Within r2SCAN, Sc3O2N in P-3m1, no. 164 is found to have a logarithmic average phonon frequency ω_log in r2SCAN of 33.8 meV, a λL (clean limit, r2SCAN) of 39 nm, a ξ_clean (r²SCAN) of 112 nm, a Fermi-surface variation of the superconducting energy gap Δ calculated with r2SCAN of 52 %, a λ⟨ω²⟩ (r2SCAN) of 874 meV² and a Jd (clean limit) of 61 MA/cm².